First-principles data

DFT-r2SCAN gives the neutral Vac_Ru defect in hexagonal perovskite Ba3CaRu2O9 (30-atom cell, from the pure elements) an E_f of 8.68 eV.
HSE06+D3(BJ)-ATM predicts that ecandrewsite (zinc metatitanate) has a computed bandgap of 4.78 eV. When it is measured, the band gap is 3.06 eV.
SevenNet-l3i5 (machine-learned potential) predicts that Ba2CaHfZr2O9 [Amm2] (remark: doubtful: the cell and its end members may not have kept one structure) has an energy of mixing ΔE_mix (reference states: Ba2CaHf3O9 and Ba2CaZr3O9, both in space group Amm2) of -0.729 meV per atom.
HSE03 gives the (11-20) surface of Cd2HgS2Te [P3m1] (4.3 Å film) an ionization potential of 6.01 eV.